ScInGa2O6 (R3) | SevenNet-0 (machine-learned potential) | enthalpy of formation -2.2 eV/atom
monoclinic ordered MoS0.5SeTe0.5 (#11) | PET-MAD-S 1.6+D3(BJ) (machine-learned potential) | enthalpy of formation -0.7 eV/atom
rhombohedral AlB3SbAs3 (#160) | DFT-r2SCAN (remark: doubtful: it includes the strain energy of another functional's geometry) | enthalpy of formation 0.1 eV/atom
orthorhombic TaMoC2 (#44) | DFT-PBEsol | enthalpy of formation -0.2 eV/atom
Sn2GeSb6Te12, free-standing 2D crystal | PET-OMat-S (machine-learned potential) | enthalpy of formation -0.2 eV/atom
monoclinic WSSe (#6) | rev-vdW-DF2 | enthalpy of formation -0.8 eV/atom
γ-GaSe (R3m), sheet, 1 layer | DFT (LDA) (remark: doubtful: it includes the strain energy of another functional's geometry) | enthalpy of formation -0.5 eV/atom
orthorhombic W2MoGe2Si4 (#44) | DFT-r2SCAN (remark: doubtful: it includes the strain energy of another functional's geometry) | enthalpy of formation -0.2 eV/atom